P1 Se2 Ti2, two-dimensional (2D) nanosheet, double layer, interlayer rotation 180°, Se at the P top site by HSE06+D3(BJ) => DOS near EF (about ±0.2 eV) 0.323 states/eV per atom
Ga1 Ni3 Te2, two-dimensional (2D) nanosheet, double layer, interlayer rotation 180°, Te at the Ni top site by r²SCAN+D3(BJ) => DOS near EF (about ±0.2 eV) 0.579 states/eV per atom, interlayer binding energy of the bilayer 0.459 J/m^2